{"formula": "distorted bare cubic TaN(100) surface", "case": "reaction Hf(NMe2)4 → C8H23HfN4* + H* (by C-H scission, on the surface's metal atoms; Hf(NMe2)4 = tetrakis(dimethylamido)hafnium) at a full inhibitor layer of (dimethylamino)trimethylsilane (bound by SiMe3(NMe2) → SiC5H14N* + ½ H2; 1.9 per nm²), in-plane cell area 1.54 nm²", "xc": "r2SCAN+rVV10", "remark": "its electronic state is in doubt; the ideal slab's distortion is peculiar to this cell", "q_Bader of the reacting Ta atom at the transition state [e]": 1.84, "q_Bader of the reacting C atom at the transition state [e]": 0.17, "q_Bader of the reacting H atom at the transition state [e]": -0.19}